With r2SCAN, we obtain for Ba4TeSeI2 (Cmmm) a density of electronic states g(E) within roughly 0.4 eV on either side of the Fermi level of 0.395 states/eV per atom.

With PBEsol, we obtain for CdAt3 (C2) a computed max. energy gap near EF of 1.311 eV and a computed occupied-unoccupied gap of 1.311 eV.

With rev-vdW-DF2, we obtain for Si substituting for Al in TiRhCuAl (F-43m) (1 in 8) (remark: doubtful: it includes the strain energy of another functional's geometry) a substitution energy of 0.26 eV.

With PBEsol, we obtain for the neutral V_Se defect (3-fold site) in Co5Se8 (I-4m2) (26-atom host supercell, Co-rich regime) an E_f of 1.42 eV.

With r2SCAN, we obtain for the neutral Fe_Ni defect (next to 4 Fe, 4 Ni and 4 Pt) in Fe3Pt2Ni3 (Pmmm) (calculated in a cell of 32 atoms) a density of electronic states g(E) within roughly 0.4 eV on either side of the Fermi level of 0.571 states/eV per atom, a spin polarization near the Fermi level of -53.50 %, a total spin moment ms of the cell of 51.51 μB and a largest atomic spin magnetic moment of 3.275 μB.

Calculations on the (10-10) surface of Sc4Pd2AuGa (R-3m) (4.0 Å film) with r2SCAN yield a density of electronic states g(E) within roughly 0.2 eV on either side of the Fermi level of 0.945 states/eV per atom.

With LDA, we obtain for the Au_Rh defect in cubic Laves phase LaRh2 (1 out of 16) (remark: doubtful: it includes the strain energy of another functional's geometry) a substitution energy of -0.16 eV.

With SevenNet-l3i5 (machine-learned potential), we obtain for Hf3Cr2N5 (I4/mmm) a c44 of 55.71 GPa, a ν (Hill average) of 0.359, a polycrystalline P-wave velocity of 5.743 km s⁻¹, a transverse sound velocity vt of the polycrystalline aggregate of 2.692 km s⁻¹ and a θD from elastic constants of 406.2 K.

Calculations on TaNb4 (I4/m) with PBEsol (remark: without LO-TO splitting) yield an ω_max(Γ) of 188 cm⁻¹.

With r2SCAN, we obtain for cobalt monosilicide (R-3m) a transverse sound velocity vt of the polycrystalline aggregate of 3.554 km s⁻¹ and a θD from elastic constants of 541.0 K. Experimentally, CoSi (P213) has a Debye temperature of 510 K (calorimetric).

Calculations on Zn substituting for Cd in Cu2CdSnS4 (Pmn21) (1 in 4) with GW (G₀W₀@r2SCAN) (remark: doubtful) yield a computed max. energy gap near EF of 0.373 eV. Experiment gives undoped Cu2CdSnS4 (tetragonal, I-42m) a band gap of 1.39 eV.

Calculations on a Pd2AuSn4(10-11) slab (R-3m) (7.5 Å thick film) with optB88-vdW yield a computed band gap of 0.00 eV.

With r2SCAN, we obtain for the K_Sr defect in Sr2TiRuO6 (Fm-3m) (1 out of 8) a lattice parameter a of 7.824 angstrom, an average nearest-neighbor distance at the 12-coordinate dopant site of 2.814 angstrom and a change in average atomic volume of -0.265 %.

With LDA, we obtain for the (10-11) surface of GeSb2Te4 (R-3m) (7.3 Å film) a density of electronic states g(E) within roughly 0.2 eV on either side of the Fermi level of 0.485 states/eV per atom.

Calculations on Co2CuAg3Al4 (Amm2) with PBEsol yield a computed band gap of 0.00 eV.

Calculations on the neutral V_In defect (next to 1 N) in In4NP3 (Pmm2) (calculated in a cell of 32 atoms) with r2SCAN (remark: doubtful: the result may have an error that comes from the set-up or the analysis) yield a mean outward displacement of first-shell atoms from the defect site of 0.271 angstrom.

Calculations on Ta2Pd9Te (P4/mmm) with r2SCAN+D3(BJ) yield a density of electronic states g(E) within roughly 0.4 eV on either side of the Fermi level of 0.418 states/eV per atom.

With r2SCAN+SOC, we obtain for the Ga_Si defect (site 2 of 3) in Ca2Ir3PtSi4 (C222) (1 out of 12) a density of electronic states g(E) within roughly 0.4 eV on either side of the Fermi level of 0.429 states/eV per atom.

Calculations on W2SnS4Se2 (P1) with HSE06 yield a computed band gap of 0.68 eV.

With HSE06, we obtain for the Sn_Al defect (site 2 of 2) in Sr3LaTaAl3O12 (Amm2) (1 out of 6) a substitution energy of 1.65 eV.

Calculations on TaW3GeSi7 (P4mm) with SevenNet-l3i5 (machine-learned potential) yield a K0 of 214 GPa.

With r2SCAN, we obtain for the neutral V_Zr defect (site 2 of 2) in Zr2Ti3NbN6 (Pmm2) (calculated in a cell of 48 atoms) a mean outward displacement of first-shell atoms from the defect site of 0.020 angstrom and a displacement d_max of the most displaced host atom of 0.148 angstrom.

Calculations on the neutral V_Ru defect (next to 6 Ru and 8 Ti) in ScTi2Ru3 (P4/mmm) (54-site supercell, all Δμ = 0 relative to the elemental phases) with PBEsol yield an E_f of 2.73 eV.

Calculations on an YAgS2(11-20) slab (P3m1) (10.0 Å thick film) with vdW-DF3-opt1 (remark: doubtful: it includes the strain energy of another functional's geometry) yield a γ_surf of 0.76 J/m2.

With HSE06, we obtain for the (001) surface of TiBi4 (C2/c) (4.5 Å film) a density of electronic states g(E) within roughly 0.2 eV on either side of the Fermi level of 0.321 states/eV per atom.

Calculations on Ga substituting for Si in MoIrSi (Pnma) (1 in 8) with HISS (remark: doubtful: the cell isn't fully relaxed) yield a density of electronic states g(E) within roughly 0.4 eV on either side of the Fermi level of 0.270 states/eV per atom.

Calculations on CuInSn (P4_2/mmc) with r2SCAN yield an average volume per atom of 21.4 Å³ per atom.

Calculations on Pb3Sc4O9 (R-3m) with LDA (remark: doubtful: it includes the strain energy of another functional's geometry) yield a formation enthalpy of -2.96 eV atom⁻¹.

With PBEsol, we obtain for ZrRhAg2 (I4/mmm) a θD from elastic constants of 313.6 K.

With rev-vdW-DF2, we obtain for Ga4Ge4TeS3 (Pm) an average volume per atom of 24.3 Å³ per atom.

With SevenNet-0 (machine-learned potential), we obtain for MgNiO2 (P-6m2) an average volume per atom of 11.5 Å³ per atom.

Calculations on Zr3Ru3Ge2Si (P-62m) with PBEsol yield a formation enthalpy of -0.92 eV atom⁻¹.